Calculated properties

## stannite CdCu2SnTe4
M06-HF results
remark: doubtful
calculated widest gap in the density of states around EF: 5.478 eV